Task: estimate the r²SCAN+rVV10 result for a (30-31)-oriented hexagonal SrPd6Sn4 surface (P-6m2, No. 187).
Answer: surface energy 1.22 J m-2

Task: estimate the r²SCAN+rVV10 result for a (0001)-oriented trigonal magnesium thiogallate surface (P-3m1, No. 164).
Answer: surface energy 0.13 J m-2

Task: estimate the r2SCAN result for a (110)-oriented cubic La12Ni6Pb surface (Im-3, No. 204) (non-spin-polarized) (remark: perhaps lowered by a distortion).
Answer: surface energy 0.83 J m-2

Q: What does r2SCAN give for a (102)-oriented tetragonal Ag2CuAsSe4 surface (I-4, No. 82)?
A: The surface energy is 0.31 J m-2.

Task: estimate the r2SCAN result for the (001) surface of Rb2PdO2 (Immm).
Answer: surface energy 0.42 J m-2

Task: estimate the r²SCAN+rVV10 result for a (11-21)-oriented hexagonal BaAu5 surface (P6/mmm, No. 191).
Answer: surface energy 0.95 J m-2

Q: What does r2SCAN give for the (103) surface of NbAs (I41md)?
A: The surface energy is 1.96 J m-2.

Task: estimate the r2SCAN result for a (011)-oriented orthorhombic scandium tungstate surface (remark: perhaps lowered by a distortion).
Answer: surface energy 0.55 J m-2

Task: estimate the r2SCAN result for a (01-12)-oriented rhombohedral Na2Sr2Ag15 surface (R-3m, No. 166).
Answer: surface energy 0.76 J m-2

Task: estimate the r2SCAN result for a (51-1)-oriented monoclinic Fe8Co3 surface (C2/m, No. 12).
Answer: surface energy 2.67 J m-2

Task: estimate the r2SCAN result for a (010)-oriented monoclinic Ba3TiTa4O15 surface (Pc, No. 7).
Answer: surface energy 1.31 J m-2

Task: estimate the r2SCAN result for a (010)-oriented orthorhombic Ca3Al2Sb4 surface (Pnnm, No. 58).
Answer: surface energy 0.64 J m-2